NaBi2MnO6 (R3) | r2SCAN+U | Mn atomic magnetic moment μ(Mn): 2.58 Bohr magnetons
Fe5Pd6Au (Immm) | r2SCAN | Au atomic magnetic moment μ(Au): 0.07 Bohr magnetons
LaEu2TaO6 (C2/m) | r2SCAN | Eu atomic magnetic moment μ(Eu): 6.70 Bohr magnetons
Np3CmO8 (R-3m) | r2SCAN | Cm local moment m_Cm: 6.42 Bohr magnetons
CsLi2Cu2Br6 (P-1) | r2SCAN+rVV10 | Cu atomic magnetic moment μ(Cu): 0.31 Bohr magnetons
Ba8EuB6N12 (Pm-3m) | r2SCAN | Eu atomic magnetic moment μ(Eu): 6.72 Bohr magnetons
Ti6MnSe2 (P-62m) | r2SCAN | Mn atomic magnetic moment μ(Mn): 1.92 Bohr magnetons
Rb2AgMnS4 (Fddd) | r2SCAN+rVV10 | Mn atomic magnetic moment μ(Mn): 2.06 Bohr magnetons | S atomic magnetic moment μ(S): -0.04 Bohr magnetons
CeMnCl6 (C2/m) | r2SCAN+U+rVV10 | Ce atomic magnetic moment μ(Ce): 0.12 Bohr magnetons | Mn atomic magnetic moment μ(Mn): 4.45 Bohr magnetons
FrEuPS4 (P21/m) | r2SCAN+rVV10 | Eu atomic magnetic moment μ(Eu): 6.84 Bohr magnetons
ZrTi5 (C2/c) | r2SCAN | Zr atomic magnetic moment μ(Zr): 0.10 Bohr magnetons
NaLiPuCl6 (P-31c) | r2SCAN+rVV10 | Pu atomic magnetic moment μ(Pu): 3.85 Bohr magnetons
Eu2O2(CO3) (Cmcm) | r2SCAN | Eu atomic magnetic moment μ(Eu): 5.98 Bohr magnetons
La7GdO12 (I212121) | r2SCAN | Gd atomic magnetic moment μ(Gd): 6.86 Bohr magnetons
Fr2AgPuBr6 (Fm-3m) | r2SCAN+rVV10 | Pu atomic magnetic moment μ(Pu): 4.79 Bohr magnetons
K3Gd(BH4)6 (P21/c) | r2SCAN | Gd atomic magnetic moment μ(Gd): 6.87 Bohr magnetons
Ba4ZnN (I41/a) | r2SCAN | N atomic magnetic moment μ(N): 0.03 Bohr magnetons
Fe3Rh4In (P4/mmm) | r2SCAN | Rh atomic magnetic moment μ(Rh): 0.87 Bohr magnetons
Cs2CrU2S6 (C2/m) | r2SCAN+rVV10 | Cr atomic magnetic moment μ(Cr): 3.35 Bohr magnetons | U atomic magnetic moment μ(U): 2.00 Bohr magnetons
Li3PaPu2S6 (C2/m) | r2SCAN | Pa atomic magnetic moment μ(Pa): 0.98 Bohr magnetons | Pu atomic magnetic moment μ(Pu): 4.96 Bohr magnetons
NaPuTe2 (R-3m) | r2SCAN+rVV10 | Pu atomic magnetic moment μ(Pu): 4.96 Bohr magnetons | Te atomic magnetic moment μ(Te): -0.08 Bohr magnetons
V5Fe6Ni (Immm) | r2SCAN | Ni atomic magnetic moment μ(Ni): 0.63 Bohr magnetons
Rb4Y3PuO8 (R-3m) | r2SCAN | Pu atomic magnetic moment μ(Pu): 4.36 Bohr magnetons
La5Sn2Sb (I4/mcm) | r2SCAN | Sn atomic magnetic moment μ(Sn): -0.06 Bohr magnetons | Sb atomic magnetic moment μ(Sb): -0.04 Bohr magnetons